DFT results

At the HISS level, Mg_Ti in anatase titanium dioxide (space group I41/amd, #141) (net spin moment: 1 μB for charge -1, 0 μB for charge -2) (remark: one charge is never the lowest (negative U); the host also self-traps holes; such values missed their lab check) shows a vertical optical transition energy for hole ionization at q = -1 of 3.35 eV.
At the DD-r²SCAN level, Sr_Zr in monoclinic zirconia (total magnetic moment 0 μB for q = 0 and 1 μB for q = -1, metastable configuration at q = -1) (remark: one charge is never the lowest (negative U); the host also self-traps holes; such values missed their lab check) shows a vertical optical transition energy for hole ionization at q = 0 of 5.86 eV.
According to r2SCAN, Hf on Si's site next to interstitial Na in alpha-quartz SiO2 (space group P3221) (net spin 1 μB at charge 0 and 0 μB at charge -1) (remark: one charge is never the lowest (negative U); such energies were too low in their lab check) has a vertical photoionisation energy for electron release from charge state -1 of 4.42 eV and a vertical emission energy for radiative hole capture at charge state -1 of 2.19 eV.
At the HISS level, H_i–Sc_Hf in HZO (HfZrO4) (space group Pc, #7) (net spin moment: 1 μB for charge -1, 0 μB for charge -2) (remark: one charge is never the lowest (negative U); such values missed their lab check) shows a vertical photoionisation energy for electron release from charge state -2 of 5.34 eV.
According to r2SCAN, Sc on Si's site next to a vacancy of C in 4H-SiC (space group P63mc) (on the hexagonal site of C and the quasi-cubic site of Si, net spin 0 μB at charge -1 and 1 μB at charge -2) (remark: the spin is unsure; a lower electronic state was found; such energies were too low in their lab check) has a vertical photoionisation energy for electron release from charge state -2 of 0.77 eV and a vertical emission energy for radiative hole capture at charge state -2 of 1.84 eV.
At the r2SCAN level, B_i in boron nitride (BN) (space group F-43m, #216) (net spin moment: 0 μB for charge +3, 1 μB for charge +2) (remark: one charge is never the lowest (negative U); such energies were too low in their lab check) shows a vertical photoionisation energy for electron release from charge state +2 of 4.80 eV and a vertical emission energy for radiative hole capture at charge state +2 of 0.20 eV.
According to HSE06, Co_Y in cubic yttrium oxide (space group Ia-3, #206) (Y site with O coordination number 6 and average bond distance 2.28 Å, supercell moment 5 μB for charge +3, 6 μB for charge +2) (remark: the same atoms are lower as another defect; may be a broken-symmetry spin state; the spin is unsure; the host also self-traps holes; such energies were too low in their lab check) has a vertical optical transition energy for hole ionization at q = +3 of 1.47 eV.
At the DD-r²SCAN level, Al_i in corundum (alumina) (net spin moment: 0 μB for charge +3, 1 μB for charge +2) (remark: one charge is never the lowest (negative U); such values missed their lab check) shows a vertical photoionisation energy for electron release from charge state +2 of 5.47 eV and a vertical emission energy for radiative hole capture at charge state +2 of 4.68 eV.
According to r2SCAN, Mo_Ga in β-gallium oxide (space group C2/m, #12) (Ga site with O coordination number 6 and average bond distance 2.00 Å, supercell moment 2 μB for charge +1, 3 μB for charge 0) (remark: such energies were too low in their lab check) has a vertical photoionisation energy for electron release from charge state 0 of 1.55 eV.
According to HISS, Sc on Hf's site next to interstitial Cu in monoclinic HfO2 (space group P21/c) (net spin 0 μB at charge 0 and 1 μB at charge -1, in a metastable form at charge 0) (remark: one charge is never the lowest (negative U); such values missed their lab check) has a vertical photoionisation energy for electron release from charge state -1 of 2.03 eV.
According to r2SCAN, F_O in zircon (ZrSiO4) (net spin moment: 0 μB for charge +1, 1 μB for charge 0) (remark: one charge is never the lowest (negative U); such energies were too low in their lab check) has a vertical photoionisation energy for electron release from charge state 0 of 0.97 eV and a vertical emission energy for radiative hole capture at charge state 0 of 4.27 eV.
According to r2SCAN, O_i–Sn_In in IGZO (InGaZnO4) (space group P2/m, #10) (cation-ordered model, 6-fold O-coordinated In site, mean neighbour distance 2.19 Å, spin moment 1 μB at charge 0 and 0 μB at charge -1) (remark: one charge is never the lowest (negative U); a lower electronic state was found; it has rearranged away from the named sites; the pair isn't bound at some charges; such energies were too low in their lab check) has a vertical photoionisation energy for electron release from charge state -1 of 1.34 eV and a vertical emission energy for radiative hole capture at charge state -1 of 0.45 eV.
According to HISS, Li_i–Au_Si in silicon-I (net spin moment: 1 μB for charge -1, 0 μB for charge -2) (remark: such values missed their lab check) has a vertical photoionisation energy for electron release from charge state -2 of 0.21 eV and a vertical emission energy for radiative hole capture at charge state -2 of 1.21 eV.
According to DD-r²SCAN, interstitial F next to interstitial H in bixbyite In2O3 (space group Ia-3) (net spin 1 μB at charge +1 and 0 μB at charge 0) (remark: the host also self-traps holes; such values missed their lab check) has a vertical optical transition energy for hole ionization at q = +1 of 1.91 eV.
At the HSE06 level, O_i in periclase (magnesium oxide) (net spin moment: 1 μB for charge -1, 0 μB for charge -2) (remark: one charge is never the lowest (negative U); such energies were too low in their lab check) shows a vertical photoionisation energy for electron release from charge state -2 of 4.16 eV and a vertical emission energy for radiative hole capture at charge state -2 of 2.38 eV.
According to r2SCAN, As on N's site next to F on N's site in wurtzite GaN (space group P63mc) (net spin 0 μB at charge +2 and 1 μB at charge +1, in a metastable form at charge +2) (remark: one charge is never the lowest (negative U); such energies were too low in their lab check) has a vertical photoionisation energy for electron release from charge state +1 of 1.88 eV and a vertical emission energy for radiative hole capture at charge state +1 of 0.49 eV.